First-principles data

At the HSE06 level, the Pd₄AuIn(010) surface (C2/m) (t_film = 3.9 Å) shows an electronic DOS in a window of about ±0.2 eV centered on the Fermi energy of 0.380 states/eV per atom. According to r2SCAN, V₂Ni₃ (Cmcm) has an electronic DOS in a window of about ±0.2 eV centered on the Fermi energy of 0.814 states/eV per atom, a spin polarization P close to the Fermi level of 7.59 % and a largest local magnetic moment (spin contribution) of 0.744 μB. At the HISS+SOC level, the (010) surface of La2Fe2Al2C (C2/m) (4.2 Å film) shows an electronic DOS in a window of about ±0.2 eV centered on the Fermi energy of 0.452 states/eV per atom. According to HISS, Hf₃ZrC₂Sn₂ (P3m1) has an electronic DOS in a window of about ±0.2 eV centered on the Fermi energy of 0.306 states/eV per atom. At the HSE06 level, the Mo₂Al(101̄1) surface (P3̄m1) (t_film = 11.0 Å) shows an electronic DOS in a window of about ±0.2 eV centered on the Fermi energy of 0.398 states/eV per atom. At the r2SCAN+D4 level, the Cu₃Si(0001) surface (P6₃/mmc) (t_film = 10.2 Å) shows an electronic DOS in a window of about ±0.2 eV centered on the Fermi energy of 0.357 states/eV per atom. According to HSE06, Ta2WMoC4 (P3m1) has an electronic DOS in a window of about ±0.2 eV centered on the Fermi energy of 0.329 states/eV per atom. At the vdW-DF2 level, Sc₅Bi₄Se (I4/mmm) shows an electronic DOS in a window of about ±0.2 eV centered on the Fermi energy of 0.334 states/eV per atom. According to PBEsol, the LaPd₂GaGe(100) surface (P4/nmm) (t_film = 8.6 Å) has an electronic DOS in a window of about ±0.2 eV centered on the Fermi energy of 0.583 states/eV per atom. At the PBEsol level, the MoCu₅(110) surface (P4/mmm) (t_film = 5.4 Å) (remark: doubtful) shows an electronic DOS in a window of about ±0.2 eV centered on the Fermi energy of 0.726 states/eV per atom. According to r2SCAN, the (110) surface of TmNiSb (F-43m) (4.4 Å film) (remark: doubtful: the cell isn't fully relaxed) has an electronic DOS in a window of about ±0.2 eV centered on the Fermi energy of 1.379 states/eV per atom, a spin polarization P close to the Fermi level of -71.22 % and a largest local magnetic moment (spin contribution) of 1.552 μB. According to r2SCAN, a (001) film of TiRh (about 8 Å thick, with Au for the outermost Rh) has an electronic DOS in a window of about ±0.2 eV centered on the Fermi energy of 0.708 states/eV per atom, a spin polarization P close to the Fermi level of -4.02 % and a largest local magnetic moment (spin contribution) of 0.628 μB. At the HSE06 level, the (100) surface of Zr2TiGa2 (P4/mbm) (3.5 Å film) shows an electronic DOS in a window of about ±0.2 eV centered on the Fermi energy of 0.473 states/eV per atom, a spin polarization P close to the Fermi level of -16.20 % and a largest local magnetic moment (spin contribution) of 1.673 μB. According to PBEsol, Fe₂Ni₅ (C2/m) has an electronic DOS in a window of about ±0.2 eV centered on the Fermi energy of 1.049 states/eV per atom, a spin polarization P close to the Fermi level of -67.08 % and a largest local magnetic moment (spin contribution) of 2.573 μB. At the HSE06 level, the (010) surface of MoNiB2 (P21/m) (9.1 Å film) shows an electronic DOS in a window of about ±0.2 eV centered on the Fermi energy of 0.207 states/eV per atom. According to r2SCAN, the TaCrN(101̄0) surface (P31m) (t_film = 8.7 Å) (remark: doubtful) has an electronic DOS in a window of about ±0.2 eV centered on the Fermi energy of 0.525 states/eV per atom, a spin polarization P close to the Fermi level of -0.01 % and a largest local magnetic moment (spin contribution) of 2.433 μB. At the LDA level, the Ir₂Ni₃(101̄1) surface (R3̄m) (t_film = 4.5 Å) shows an electronic DOS in a window of about ±0.2 eV centered on the Fermi energy of 2.116 states/eV per atom, a spin polarization P close to the Fermi level of -33.04 % and a largest local magnetic moment (spin contribution) of 0.674 μB. According to PBEsol, the (100) surface of Ta2Al3 (Fdd2) (6.8 Å film) has an electronic DOS in a window of about ±0.2 eV centered on the Fermi energy of 0.526 states/eV per atom. According to HSEsol, the (11-20) surface of La6RhCo2 (P-31m) (13.9 Å film) has an electronic DOS in a window of about ±0.2 eV centered on the Fermi energy of 0.785 states/eV per atom. At the HSEsol level, the YScAgCu(110) surface (P4mm) (t_film = 9.5 Å) shows an electronic DOS in a window of about ±0.2 eV centered on the Fermi energy of 0.696 states/eV per atom. At the SOGGA level, the LaZrCu(001) surface (Cmcm) (t_film = 9.9 Å) shows an electronic DOS in a window of about ±0.2 eV centered on the Fermi energy of 1.172 states/eV per atom. At the HISS+SOC level, In6Ga2Bi (C2/m) (remark: doubtful) shows an electronic DOS in a window of about ±0.2 eV centered on the Fermi energy of 0.386 states/eV per atom. At the v2-sregTM level, a slab model of the (111) surface of Pd₆Zn₂B (thickness: approx. 9 Å, indexing: ordered cell, substitution: Rh for outermost Pd) shows an electronic DOS in a window of about ±0.2 eV centered on the Fermi energy of 0.978 states/eV per atom. At the r2SCAN+SOC level, the Sc₆RuGa₂(101̄0) surface (P6̄2m) (t_film = 19.8 Å) shows an electronic DOS in a window of about ±0.2 eV centered on the Fermi energy of 1.100 states/eV per atom. At the r2SCAN level, a slab model of the (110) surface of Sc₂HfCu (~9 Å thick, indexed on the ordered crystal's axes) shows an electronic DOS in a window of about ±0.2 eV centered on the Fermi energy of 1.131 states/eV per atom. At the LDA level, the Pt₇Pd₂(0001) surface (P3̄1m) (t_film = 20.3 Å) shows an electronic DOS in a window of about ±0.2 eV centered on the Fermi energy of 2.018 states/eV per atom. According to r2SCAN, the Ta₂Nb₅(0001) surface (R3̄m) (t_film = 13.3 Å) has an electronic DOS in a window of about ±0.2 eV centered on the Fermi energy of 1.212 states/eV per atom. According to BEEF-vdW, Sc₃Rh₂Ag (P4/mmm) (remark: doubtful) has an electronic DOS in a window of about ±0.2 eV centered on the Fermi energy of 0.580 states/eV per atom. According to SG4, Sr₂PdAl (R3m) has an electronic DOS in a window of about ±0.2 eV centered on the Fermi energy of 0.827 states/eV per atom and an average Fermi velocity of 4.036 10⁵ m/s. According to HISS, HfNb₂CN₂ (I4mm) has an electronic DOS in a window of about ±0.2 eV centered on the Fermi energy of 0.222 states/eV per atom. According to WC, RuO2 (P42/mnm) has an electronic DOS in a window of about ±0.2 eV centered on the Fermi energy of 0.581 states/eV per atom. According to HSE06, a (100) film of BaAg2GaGe (about 9 Å thick (on the ordered crystal's own axes)) has an electronic DOS in a window of about ±0.2 eV centered on the Fermi energy of 0.471 states/eV per atom.